compound, symmetry, system, functional, remark, result
In7NAs6, R3m, -, PET-OMat-S (machine-learned potential), -, bulk modulus B 52 GPa
HP3-silicon disulfide, -, -, LC-ωPBE, -, calculated electronic band gap 9.23 eV
Pd₃Pt₆ScY₂, "C2/m, no. 12", "biaxial ε_∥ = -1.5%, (010) plane", r²SCAN, -, "near-Fermi-level density of states (DOS, window half-width ≈ 0.4 eV) 0.641 states/eV per atom; E(ε) − E(0) 7.299 meV/atom; mean in-plane normal stress in the tension-positive convention -4.747 GPa"
AlAgPdHf, "F4̄3m, no. 216", -, GAM, -, calculated electronic band gap 0.00 eV
BaSi₄O₉, "C2, no. 5", -, MACE-MPA-0 (machine-learned potential), -, cell volume per atom 11.8 Å³ per atom
CrAl₂Y₆N₃, "C2/m, no. 12", -, GGA-PBEsol, not the ground state, bulk modulus B 82 GPa
Al₂In₃As₄Sb, "R3m, no. 160", -, HSE, -, calculated electronic band gap 0.16 eV
LaYH4, P4/mmm, 1 + 1 superlattice, HSE, -, Debye characteristic temperature from elastic data 443.4 K
Cu₂MgPd₃, "P3̄m1, no. 164", -, HSE, -, E_form -0.30 eV/atom
Cd₂RaSb₂, "P3̄m1, no. 164", -, r²SCAN, -, cell volume per atom 34.1 Å³ per atom
Al₂GaN₂P, "Cm, no. 8", "biaxial ε_∥ = -1.2%, (100) plane", GGA-PBEsol, -, cell volume per atom 13.2 Å³ per atom
PtRh₂Mo₃, "P3m1, no. 156", -, SevenNet-l3i5 (machine-learned potential), -, cell volume per atom 15.3 Å³ per atom
W₄TaTi, "Cmmm, no. 65", -, r²SCAN, -, E_form -0.08 eV/atom
Mn₆V₃Nb₂Ta, "Cmmm, no. 65", -, AM05, -, "near-Fermi-level density of states (DOS, window half-width ≈ 0.4 eV) 0.555 states/eV per atom"
SnAg₄Sb, "P4mm, no. 99", -, r²SCAN, -, lattice constant a 4.248 angstrom; unit-cell parameter c 6.899 angstrom; density 8.962 g cm⁻³; mean nearest-neighbour (NN) spacing 2.843 angstrom; mean bond length at the Ag site for 9-fold coordination 2.948 angstrom
AuInSb₂, "P3m1, no. 156", -, PET-OMAD-S (machine-learned potential), without LO-TO splitting, top zone-centre optical mode 170 cm⁻¹